PBEsol ΔSCF on r2SCAN+rVV10 geometries run on clean Cu(111), surface Cu atom (bonded to 9 Cu, and to N of the adsorbate; 0.1 Å above the adsorbate-free surface's top heavy atom; one of 3 alike) beside reacted FNO (split into F (on Cu) and NO (on Cu)), coverage 1.14 per nm² (remark: its lab check passed, but had no case like this; other products may be lower) finished: binding energy of the Cu 2p3/2 photoemission line (zero at the Fermi level, calibrated using one measured line) = 932.86 eV, ΔBE(Cu 2p3/2) vs. the substrate peak = 0.05 eV